First-principles data

## amorphous gallium zinc oxide with an atomic Ga:Zn ratio of 1:2, O atom (bonded to 1 Ga and 3 Zn; 3.58 Å from the defect) at an O vacancy (charge +2; the missing O was bonded to 1 Ga and 2 Zn; nearest metals Zn at 2.0 Å, Ga at 2.0 Å, Zn at 2.2 Å, Ga at 3.2 Å and Zn at 3.2 Å)
r²SCAN results
remark: not checked against measurements; a learned potential made the glass; includes a lasting rearrangement of the glass; without the cell's charged background, about 0.2 eV higher per unit of positive charge; with the core hole its sign may differ
initial-state O 1s binding-energy shift (relative to its element's mean in the defect-free film): -0.17 eV
initial-state O 1s binding-energy shift (relative to the same atom without the defect): -0.23 eV

## amorphous indium zinc oxide with an atomic In:Zn ratio of 1:2, O atom (bonded to 1 In and 3 Zn; 3.24 Å from the defect) at an O vacancy (charge +2; the missing O was bonded to 1 In and 3 Zn; nearest metals Zn at 1.8 Å, In at 2.5 Å, Zn at 2.5 Å, Zn at 2.6 Å and In at 3.3 Å)
r²SCAN results
remark: not checked against measurements; a learned potential made the glass; includes a lasting rearrangement of the glass; without the cell's charged background, about 0.2 eV higher per unit of positive charge; with the core hole its sign may differ
initial-state O 1s binding-energy shift (relative to its element's mean in the defect-free film): 0.32 eV
initial-state O 1s binding-energy shift (relative to the same atom without the defect): -0.07 eV

## amorphous In-Ga oxide (In:Ga = 1:5), O atom (bonded to 1 In and 3 Ga; 2.98 Å from the defect) at an O vacancy with two H 4.0 and 5.8 Å away (charge +2; as one H on metal and a hydroxyl; the missing O was bonded to 3 Ga; the metals nearest to the vacant site are Ga at 2.1 Å, Ga at 2.2 Å, Ga at 2.6 Å, Ga at 2.8 Å and Ga at 3.0 Å)
r²SCAN results
remark: not checked against measurements; a learned potential made the glass; includes a lasting rearrangement of the glass; without the cell's charged background, about 0.2 eV higher per unit of positive charge; with the core hole its sign may differ
initial-state O 1s binding-energy shift (relative to its element's mean in the defect-free film): 0.40 eV
initial-state O 1s binding-energy shift (relative to the same atom without the defect): -0.01 eV

## amorphous In-Zn oxide (In:Zn = 2:1), O atom (bonded to 2 In and 2 Zn; 3.86 Å from the defect) at an O vacancy with one H 3.8 Å away (charge -1; as H on metal; the missing O was bonded to 3 In and 1 Zn; the metals nearest to the vacant site are Zn at 1.8 Å, In at 1.8 Å, In at 2.2 Å, Zn at 2.9 Å and In at 3.2 Å)
r²SCAN results
remark: not checked against measurements; a learned potential made the glass; it may ionize in a larger cell; metals trap two of the electrons, and in HSE06 such forms are almost never as stable as charge +1; without the cell's charged background, about 0.2 eV higher per unit of positive charge; with the core hole its sign may differ
initial-state O 1s binding-energy shift (relative to its element's mean in the defect-free film): 0.01 eV
initial-state O 1s binding-energy shift (relative to the same atom without the defect): 0.06 eV

## amorphous gallium zinc oxide with an atomic Ga:Zn ratio of 1:1, O atom (neighbours Ga at 1.82 Å (which has 4 O), Zn at 2.01 Å (3 O), Zn at 2.07 Å (4 O), Ga at 2.10 Å (5 O); 2.61 Å from the defect) at an O vacancy with one H 2.2 Å away (charge -1; as H on metal; the missing O was bonded to 1 Ga and 3 Zn; the metals nearest to the vacant site are Zn at 1.5 Å, Zn at 1.9 Å, Zn at 2.1 Å, Ga at 2.3 Å and Ga at 3.4 Å)
r²SCAN results
remark: not checked against measurements; a learned potential made the glass; the structure isn't a minimum in HSE06; metals trap two of the electrons; without the cell's charged background, about 0.2 eV higher per unit of positive charge; with the core hole its sign may differ
initial-state O 1s binding-energy shift (relative to its element's mean in the defect-free film): -0.46 eV
initial-state O 1s binding-energy shift (relative to the same atom without the defect): -0.68 eV

## amorphous Ga-Zn oxide (Ga:Zn = 5:1), O atom (bonded to 3 Ga and 1 Zn; 2.73 Å from the defect) at interstitial H (charge -1; as H on metal; nearest metals Ga at 1.6 Å, Zn at 2.0 Å, Ga at 3.1 Å, Zn at 3.1 Å and Zn at 3.2 Å)
r²SCAN results
remark: not checked against measurements; a learned potential made the glass; usually not the lowest form at this charge; includes a lasting rearrangement of the glass; without the cell's charged background, about 0.2 eV higher per unit of positive charge; with the core hole its sign may differ
initial-state O 1s binding-energy shift (relative to its element's mean in the defect-free film): -0.13 eV
initial-state O 1s binding-energy shift (relative to the same atom without the defect): -0.19 eV

## amorphous gallium zinc oxide with an atomic Ga:Zn ratio of 2:1, O atom (bonded to 3 Ga; 3.09 Å from the defect) at an O vacancy holding one H (charge -1; as H on metal; the missing O was bonded to 3 Ga; nearest metals Ga at 1.5 Å, Ga at 2.0 Å, Zn at 2.7 Å, Ga at 2.8 Å and Zn at 3.4 Å)
r²SCAN results
remark: not checked against measurements; a learned potential made the glass; metals trap two of the electrons; without the cell's charged background, about 0.2 eV higher per unit of positive charge; with the core hole its sign may differ
initial-state O 1s binding-energy shift (relative to its element's mean in the defect-free film): -0.25 eV
initial-state O 1s binding-energy shift (relative to the same atom without the defect): -0.26 eV

## amorphous In-Ga-Zn-O (In:Ga:Zn = 1:1:2), O atom (bonded to 2 In and 2 Zn; 3.13 Å from the defect) at interstitial H (charge -1; as H on metal; nearest metals Zn at 1.8 Å, Zn at 1.8 Å, Zn at 2.5 Å, Zn at 2.7 Å and In at 3.0 Å)
r²SCAN results
remark: not checked against measurements; a learned potential made the glass; usually not the lowest form at this charge; without the cell's charged background, about 0.2 eV higher per unit of positive charge; with the core hole its sign may differ
initial-state O 1s binding-energy shift (relative to its element's mean in the defect-free film): -0.15 eV
initial-state O 1s binding-energy shift (relative to the same atom without the defect): -0.10 eV

## amorphous indium gallium oxide with an atomic In:Ga ratio of 1:1, O atom (bonded to 2 In and 1 Ga; 2.69 Å from the defect) at an O vacancy holding one H (charge -1; as H on metal; the missing O was bonded to 2 In and 2 Ga; nearest metals Ga at 1.9 Å, In at 2.1 Å, In at 2.2 Å, Ga at 2.3 Å and Ga at 3.6 Å)
r²SCAN results
remark: not checked against measurements; a learned potential made the glass; metals trap two of the electrons, and in HSE06 such forms are almost never as stable as charge +1; without the cell's charged background, about 0.2 eV higher per unit of positive charge; with the core hole its sign may differ
initial-state O 1s binding-energy shift (relative to its element's mean in the defect-free film): -0.29 eV
initial-state O 1s binding-energy shift (relative to the same atom without the defect): 0.01 eV

## amorphous In-Ga-Zn-O (In:Ga:Zn = 5:1:3), O atom (bonded to 3 In and 1 Zn; 3.70 Å from the defect) at interstitial H (charge +1; as a hydroxyl; nearest metals In at 2.5 Å, In at 2.6 Å, Zn at 2.6 Å, In at 2.7 Å and Zn at 2.7 Å)
r²SCAN results
remark: not checked against measurements; a learned potential made the glass; without the cell's charged background, about 0.2 eV higher per unit of positive charge; with the core hole its sign may differ
initial-state O 1s binding-energy shift (relative to its element's mean in the defect-free film): 0.36 eV
initial-state O 1s binding-energy shift (relative to the same atom without the defect): 0.33 eV

## amorphous gallium zinc oxide with an atomic Ga:Zn ratio of 1:5, O atom (neighbours Zn at 1.86 Å (which has 3 O), Zn at 1.99 Å (4 O), Zn at 2.05 Å (4 O), Zn at 2.08 Å (5 O); 4.0 Å from the defect) at interstitial H (charge -1; as H on metal; nearest metals Zn at 1.6 Å, Zn at 1.7 Å, Zn at 3.1 Å, Zn at 3.5 Å and Ga at 3.5 Å)
r²SCAN results
remark: not checked against measurements; a learned potential made the glass; usually not the lowest form at this charge; includes a lasting rearrangement of the glass; without the cell's charged background, about 0.2 eV higher per unit of positive charge; with the core hole its sign may differ
initial-state O 1s binding-energy shift (relative to its element's mean in the defect-free film): 0.06 eV
initial-state O 1s binding-energy shift (relative to the same atom without the defect): 0.55 eV

## amorphous In-Ga-Zn-O (In:Ga:Zn = 1:2:1), O atom (bonded to 1 In and 2 Ga; 2.77 Å from the defect) at interstitial H (charge +1; as a hydroxyl; nearest metals Ga at 2.4 Å, Ga at 2.4 Å, Zn at 2.6 Å, Zn at 2.7 Å and In at 2.8 Å)
r²SCAN results
remark: not checked against measurements; a learned potential made the glass; without the cell's charged background, about 0.2 eV higher per unit of positive charge; with the core hole its sign may differ
initial-state O 1s binding-energy shift (relative to its element's mean in the defect-free film): -0.14 eV
initial-state O 1s binding-energy shift (relative to the same atom without the defect): 0.09 eV

## amorphous indium zinc oxide with an atomic In:Zn ratio of 1:3, O atom (bonded to 1 In and 3 Zn; 3.05 Å from the defect) at an O vacancy holding two H (charge +2; as one H on metal and a hydroxyl; the missing O was bonded to 4 Zn; nearest metals Zn at 1.9 Å, Zn at 1.9 Å, Zn at 2.1 Å, Zn at 3.2 Å and Zn at 3.4 Å)
r²SCAN results
remark: not checked against measurements; a learned potential made the glass; without the cell's charged background, about 0.2 eV higher per unit of positive charge; with the core hole its sign may differ
initial-state O 1s binding-energy shift (relative to its element's mean in the defect-free film): -0.06 eV
initial-state O 1s binding-energy shift (relative to the same atom without the defect): -0.07 eV

## amorphous indium gallium oxide with an atomic In:Ga ratio of 2:1, O atom (bonded to 2 In and 1 Ga; to 3 In and 1 Ga without the defect; 3.68 Å from the defect) at an O vacancy holding two H (charge +2; as one H on metal and a hydroxyl; the missing O was bonded to 2 In and 1 Ga; nearest metals Ga at 1.9 Å, In at 2.2 Å, In at 2.2 Å, In at 3.4 Å and In at 3.7 Å)
r²SCAN results
remark: not checked against measurements; a learned potential made the glass; without the cell's charged background, about 0.2 eV higher per unit of positive charge; with the core hole its sign may differ
initial-state O 1s binding-energy shift (relative to its element's mean in the defect-free film): 0.07 eV
initial-state O 1s binding-energy shift (relative to the same atom without the defect): 0.04 eV

## amorphous indium gallium oxide with an atomic In:Ga ratio of 3:1, O atom (bonded to 4 In; 3.83 Å from the defect) at interstitial H (charge -1; as a hydroxyl; nearest metals Ga at 2.3 Å, In at 2.4 Å, Ga at 2.6 Å, In at 2.6 Å and In at 3.4 Å)
r²SCAN results
remark: not checked against measurements; a learned potential made the glass; it may ionize in a larger cell; metals trap two of the electrons, and in HSE06 such forms are almost never as stable as charge +1; without the cell's charged background, about 0.2 eV higher per unit of positive charge; with the core hole its sign may differ
initial-state O 1s binding-energy shift (relative to its element's mean in the defect-free film): 0.01 eV
initial-state O 1s binding-energy shift (relative to the same atom without the defect): 0.10 eV

## amorphous indium gallium oxide with an atomic In:Ga ratio of 1:2, O atom (bonded to 1 In and 2 Ga; 3.50 Å from the defect) at interstitial H (charge -1; as a hydroxyl; nearest metals Ga at 2.4 Å, In at 2.7 Å, Ga at 2.8 Å, Ga at 3.1 Å and Ga at 3.2 Å)
r²SCAN results
remark: not checked against measurements; a learned potential made the glass; metals trap two of the electrons, and in HSE06 such forms are almost never as stable as charge +1; includes a lasting rearrangement of the glass; without the cell's charged background, about 0.2 eV higher per unit of positive charge; with the core hole its sign may differ
initial-state O 1s binding-energy shift (relative to its element's mean in the defect-free film): -0.78 eV
initial-state O 1s binding-energy shift (relative to the same atom without the defect): 0.05 eV

## amorphous In-Ga-Zn-O (In:Ga:Zn = 1:3:6), O atom (bonded to 2 Ga and 1 Zn; to 1 Ga and 2 Zn without the defect; 2.42 Å from the defect) at interstitial H (charge -1; as H on metal; nearest metals Zn at 1.6 Å, Zn at 1.7 Å, Zn at 2.9 Å, Zn at 3.1 Å and Zn at 3.2 Å)
r²SCAN results
remark: not checked against measurements; a learned potential made the glass; usually not the lowest form at this charge; includes a lasting rearrangement of the glass; without the cell's charged background, about 0.2 eV higher per unit of positive charge; with the core hole its sign may differ
initial-state O 1s binding-energy shift (relative to its element's mean in the defect-free film): -0.17 eV
initial-state O 1s binding-energy shift (relative to the same atom without the defect): -0.36 eV

## amorphous In-Ga-Zn-O (In:Ga:Zn = 4:1:1), O atom (of a hydroxyl; neighbours Ga at 1.94 Å (which has 4 O), In at 2.20 Å (3 O), In at 2.32 Å (6 O); H at 1.019 Å; 1.02 Å from the defect) at interstitial H (charge -1; as a hydroxyl; nearest metals Ga at 2.5 Å, Ga at 2.5 Å, In at 2.6 Å, In at 2.7 Å and In at 2.8 Å)
r²SCAN results
remark: not checked against measurements; a learned potential made the glass; the structure isn't a minimum in HSE06; metals trap two of the electrons, and in HSE06 such forms are almost never as stable as charge +1; without the cell's charged background, about 0.2 eV higher per unit of positive charge; with the core hole its sign may differ
initial-state O 1s binding-energy shift (relative to its element's mean in the defect-free film): 1.48 eV
initial-state O 1s binding-energy shift (relative to the same atom without the defect): 1.40 eV

## amorphous In-Ga-Zn-O (In:Ga:Zn = 1:4:1), O atom (bonded to 1 In and 2 Ga; 3.01 Å from the defect) at an O vacancy holding one H (charge +1; as H on metal; the missing O was bonded to 2 Ga; nearest metals Ga at 1.8 Å, Ga at 2.4 Å, Zn at 2.7 Å, Ga at 2.9 Å and Zn at 3.0 Å)
r²SCAN results
remark: not checked against measurements; a learned potential made the glass; without the cell's charged background, about 0.2 eV higher per unit of positive charge; with the core hole its sign may differ
initial-state O 1s binding-energy shift (relative to its element's mean in the defect-free film): -0.13 eV
initial-state O 1s binding-energy shift (relative to the same atom without the defect): 0.03 eV

## amorphous Ga₂O₃ (a-Ga₂O₃), O atom (bonded to 3 Ga; 3.20 Å from the defect) at an O vacancy holding two H (charge +2; as one H on metal and a hydroxyl; the missing O was bonded to 3 Ga; nearest metals Ga at 1.8 Å, Ga at 1.9 Å, Ga at 2.3 Å, Ga at 3.0 Å and Ga at 3.7 Å)
r²SCAN results
remark: not checked against measurements; a learned potential made the glass; without the cell's charged background, about 0.2 eV higher per unit of positive charge; with the core hole its sign may differ
initial-state O 1s binding-energy shift (relative to its element's mean in the defect-free film): -0.10 eV
initial-state O 1s binding-energy shift (relative to the same atom without the defect): 0.13 eV

## low-density amorphous structure of InGaZnO₄ at 5.24 grams per cubic centimetre, O atom (bonded to 2 In and 1 Ga; to 3 In and 1 Ga without the defect; 3.14 Å from the defect) at an O vacancy with one H 3.1 Å away (charge -1; as H on metal; the missing O was bonded to 1 In, 2 Ga and 1 Zn; the metals nearest to the vacant site are Zn at 1.6 Å, In at 2.0 Å, Ga at 2.3 Å, In at 3.2 Å and Ga at 3.4 Å)
r²SCAN results
remark: not checked against measurements; a learned potential made the glass; it may ionize in a larger cell; metals trap two of the electrons, and in HSE06 such forms are almost never as stable as charge +1; without the cell's charged background, about 0.2 eV higher per unit of positive charge; with the core hole its sign may differ
initial-state O 1s binding-energy shift (relative to its element's mean in the defect-free film): 0.14 eV
initial-state O 1s binding-energy shift (relative to the same atom without the defect): 0.04 eV

## amorphous indium zinc oxide with an atomic In:Zn ratio of 5:1, O atom (bonded to 3 In; to 4 In without the defect; 1.57 Å from the defect) at an O vacancy (charge +2; the missing O was bonded to 3 In and 1 Zn; nearest metals Zn at 1.3 Å, In at 2.3 Å, In at 2.4 Å, In at 2.9 Å and Zn at 3.2 Å)
r²SCAN results
remark: not checked against measurements; a learned potential made the glass; includes a lasting rearrangement of the glass; without the cell's charged background, about 0.2 eV higher per unit of positive charge; with the core hole its sign may differ
initial-state O 1s binding-energy shift (relative to its element's mean in the defect-free film): 0.26 eV
initial-state O 1s binding-energy shift (relative to the same atom without the defect): 0.27 eV

## amorphous indium zinc oxide with an atomic In:Zn ratio of 1:5, O atom (bonded to 3 In and 1 Zn; 3.11 Å from the defect) at an O vacancy (charge +2; the missing O was bonded to 2 In and 2 Zn; nearest metals In at 2.4 Å, In at 2.5 Å, Zn at 2.6 Å, Zn at 2.6 Å and Zn at 3.4 Å)
r²SCAN results
remark: not checked against measurements; a learned potential made the glass; without the cell's charged background, about 0.2 eV higher per unit of positive charge; with the core hole its sign may differ
initial-state O 1s binding-energy shift (relative to its element's mean in the defect-free film): 0.32 eV
initial-state O 1s binding-energy shift (relative to the same atom without the defect): -0.01 eV

## amorphous In-Ga-Zn-O (In:Ga:Zn = 3:2:1), O atom (bonded to 2 In and 1 Zn; 3.70 Å from the defect) at interstitial H (charge -1; as H on metal; nearest metals Zn at 1.7 Å, In at 2.0 Å, Ga at 3.0 Å, In at 3.3 Å and Zn at 3.4 Å)
r²SCAN results
remark: not checked against measurements; a learned potential made the glass; usually not the lowest form at this charge; includes a lasting rearrangement of the glass; without the cell's charged background, about 0.2 eV higher per unit of positive charge; with the core hole its sign may differ
initial-state O 1s binding-energy shift (relative to its element's mean in the defect-free film): -0.62 eV
initial-state O 1s binding-energy shift (relative to the same atom without the defect): 0.08 eV